First-principles data

r2SCAN+rVV10 predicts that Si2Cl6 adsorbed on Si(100)-(2×1), with one NH2 and one H on each dimer, and every NH2 on the same side of the row (coverage 0.85 per nm², intact) has an E_def,surf of 0.48 eV, an energy cost of distorting the adsorbate from its free geometry to its adsorbed geometry of 1.43 eV, an adsorbate-surface interaction energy relative to the deformed fragments of -2.55 eV and a non-local dispersion part of the adsorption energy of -0.48 eV.

r2SCAN+rVV10 gives AlCl3 adsorbed on the bare (0001) facet of Ru (associative (non-dissociative) adsorption at 0.99 nm⁻²) (remark: at best metastable, as a reacted form is lower in r2SCAN+rVV10) an E_def,surf of 0.10 eV, an energy cost of distorting the adsorbate from its free geometry to its adsorbed geometry of 1.80 eV, an adsorbate-surface interaction energy relative to the deformed fragments of -4.55 eV, a non-local dispersion part of the adsorption energy of -0.54 eV, a change in zero-point energy upon adsorption of 0.01 eV and a harmonic wavenumber of the highest-frequency adsorbate mode of 526 cm-1.

r2SCAN+rVV10 gives iPrOH adsorbed on bare AlN(10-10) (coverage 1.08 per nm², intact) (remark: at best metastable, as a reacted form is lower in r2SCAN+rVV10) an E_def,surf of 0.13 eV, an energy cost of distorting the adsorbate from its free geometry to its adsorbed geometry of 0.11 eV, an adsorbate-surface interaction energy relative to the deformed fragments of -2.03 eV and a non-local dispersion part of the adsorption energy of -0.27 eV.

r2SCAN+rVV10 gives TiCl4 on m-ZrO2(-111) bearing 2.3 singly coordinated OH, 2.3 bridging OH and 2.3 molecular H2O per nm² (associative (non-dissociative) adsorption at 0.75 nm⁻²) (remark: partly dissociated, with a bond stretched by over 18%; a bond of the surface opens) an E_def,surf of 3.66 eV, an energy cost of distorting the adsorbate from its free geometry to its adsorbed geometry of 3.85 eV, an adsorbate-surface interaction energy relative to the deformed fragments of -9.92 eV, a non-local dispersion part of the adsorption energy of -0.60 eV, a change in zero-point energy upon adsorption of 0.03 eV and a harmonic wavenumber of the highest-frequency adsorbate mode of 533 cm-1.